DFT results

bare WC(0001), ending in W, ordered monolayer of the amine C4H11N (R-NH2 → RNH2*, R = butyl), 4.55 molecules/nm², 1 per cell | rev-vdW-DF2 | number of gauche defects in the tails 0 per cell | average number of bonds anchoring the adsorbate to the surface 1 per molecule | N(molecule)–W(surface) bond length 2.33 Å
clean monoclinic ZrO2(-111), ordered monolayer of the thiol C12H23F3S (R-SH → RS* + H*, R = 12,12,12-trifluorododecyl, H* on a surface anion), 2.25 molecules/nm², 1 per cell | rev-vdW-DF2 | number of gauche defects in the tails 0 per cell | average number of bonds anchoring the adsorbate to the surface 2 per molecule | mean bonding distance between sulfur in the molecule and zirconium in the surface 2.75 Å
pristine TiN(100), ordered monolayer of the thiol C6H5F9S (R-SH → RS* + ½ H2, R = 1H,1H,2H,2H-perfluorohexyl), 3.74 molecules/nm², 2 per cell | rev-vdW-DF2 | number of gauche defects in the tails 0 per cell | average number of bonds anchoring the adsorbate to the surface 2 per molecule | mean bonding distance between sulfur in the molecule and titanium in the surface 2.63 Å
bare Ag(111), ordered monolayer of the alkyne C12H5F17 (R-C≡CH → RCC* + ½ H2, R = 1H,1H,2H,2H-perfluorodecyl), 3.47 molecules per nm², 1 per cell | rev-vdW-DF2 | number of gauche defects in the tails 0 per cell | average number of bonds anchoring the adsorbate to the surface 3 per molecule | mean bonding distance between carbon in the molecule and silver in the surface 2.32 Å
adsorbate-free Re(0001) surface, ordered monolayer of the carboxylic acid C9H18O2 (R-COOH → RCOO* + ½ H2, R = octyl), 3.81 molecules/nm², 1 per cell | rev-vdW-DF2 | number of gauche defects in the tails 0 per cell | average number of bonds anchoring the adsorbate to the surface 2 per molecule | mean bonding distance between oxygen in the molecule and rhenium in the surface 2.14 Å
pristine RuO2(110), ordered monolayer of the phosphonic acid C8H19O3P (R-PO(OH)2 → RPO3H* + H*, R = octyl, H* on a surface anion), 2.55 molecules/nm², 1 per cell | rev-vdW-DF2 (remark: r2SCAN+rVV10's magnetism here may be an artefact; without spin, though the layer may be magnetic) | number of gauche defects in the tails 0 per cell | average number of bonds anchoring the adsorbate to the surface 2 per molecule | mean bonding distance between oxygen in the molecule and ruthenium in the surface 2.08 Å
bare tetragonal SrTiO3(001), SrO-ended, ordered monolayer of the amine C10H6F17N (R-NH2 → RNH2*, R = 1H,1H,2H,2H-perfluorodecyl), 3.3 molecules/nm², 1 per cell | rev-vdW-DF2 | number of gauche defects in the tails 0 per cell | average number of bonds anchoring the adsorbate to the surface 1 per molecule | N(molecule)–Sr(surface) bond length 2.74 Å
bare Cu(100), ordered monolayer of the carboxylic acid C12H22O2 (R-COOH → RCOO* + ½ H2, R = undec-10-enyl), 3.94 molecules per nm², 1 per cell | rev-vdW-DF2 | number of gauche defects in the tails 0 per cell | average number of bonds anchoring the adsorbate to the surface 3 per molecule | mean bonding distance between oxygen in the molecule and copper in the surface 2.07 Å
pristine NiAl(110), ordered monolayer of the sulfonic acid C12H26O3S (R-SO3H → RSO3* + ½ H2, R = dodecyl), 3.46 molecules/nm², 2 per cell | rev-vdW-DF2 | number of gauche defects in the tails 0 per cell | average number of bonds anchoring the adsorbate to the surface 2 per molecule | mean bonding distance between oxygen in the molecule and aluminum in the surface 1.92 Å
bare Al(111), ordered monolayer of the phosphonic acid C11H26NO3P (R-PO(OH)2 → RPO3H* + ½ H2, R = 11-aminoundecyl), 4.15 molecules per nm², 2 per cell | rev-vdW-DF2 | number of gauche defects in the tails 0 per cell | average number of bonds anchoring the adsorbate to the surface 2 per molecule | mean bonding distance between oxygen in the molecule and aluminum in the surface 1.95 Å
bare Ni(111), ordered monolayer of the phosphonic acid C11H25O4P (R-PO(OH)2 → RPO3H* + ½ H2, R = 11-hydroxyundecyl), 4.81 molecules per nm², 1 per cell | rev-vdW-DF2 | number of gauche defects in the tails 0 per cell | average number of bonds anchoring the adsorbate to the surface 2 per molecule | mean bonding distance between oxygen in the molecule and nickel in the surface 1.97 Å
pristine (110) surface of rutile TiO2, ordered monolayer of the amine C4H11N (R-NH2 → RNH2*, R = butyl), 2.61 molecules/nm², 1 per cell | rev-vdW-DF2 (remark: sensitive to the slab's thickness) | number of gauche defects in the tails 0 per cell | average number of bonds anchoring the adsorbate to the surface 1 per molecule | N(molecule)–Ti(surface) bond length 2.27 Å